With PET-OMat-S (machine-learned potential), we obtain for hexagonal CoAl₃ (space group P6₃/mmc) (+2.25% strain applied along the [0001] axis) an energy relative to the unstrained cell of 4.704 meV/atom and a uniaxial stress, positive in tension of 4.625 GPa.
Calculations on orthorhombic NbNi₂Al₈ (space group Immm) (+4.5% biaxial strain parallel to (100), zero out-of-plane strain) with r²SCAN yield an energy relative to the unstrained cell of 46.70 meV/atom and a mean in-plane stress, positive in tension of 10.18 GPa.
Calculations on tetragonal TaP (space group I4₁md) (+0.8% strain applied along the [110] axis) with HISS+SOC yield an energy relative to the unstrained cell of 1.385 meV/atom and a uniaxial stress, positive in tension of 3.469 GPa.
With r²SCAN, we obtain for rhombohedral In₂Al₅As₄Sb₃ (space group R3m) (-0.75% strain applied along the [0001] axis) an energy relative to the unstrained cell of 0.527 meV/atom and a uniaxial stress, positive in tension of -0.829 GPa.
Calculations on rhombohedral Pb₂Hf₇O₁₆ (space group R3̄) (+5.4% [11̄00]/[0001] shear strain) with PBEsol yield an energy relative to the unstrained cell of 10.75 meV/atom and a shear stress of 5.119 GPa.
Calculations on monoclinic Hg₃Cu₇ (space group C2/m) (+1.5% strain applied along the [001] axis) with PBEsol (remark: doubtful) yield an energy relative to the unstrained cell of 0.959 meV/atom.
Calculations on trigonal MgHg₂Zn₃Te₆ (space group P3m1) (-3.6% biaxial strain parallel to (101̄0), zero out-of-plane strain) with SevenNet-l3i5 (machine-learned potential) yield an energy relative to the unstrained cell of 24.41 meV/atom and a mean in-plane stress, positive in tension of -3.532 GPa.
Calculations on tetragonal Ti₃Pt₄Bi₄ (space group I4̄2m) (biaxially strained by -1% in the (100) plane) with PET-OMAD-S (machine-learned potential) yield an energy relative to the unstrained cell of 1.771 meV/atom and a mean in-plane stress, positive in tension of -1.244 GPa.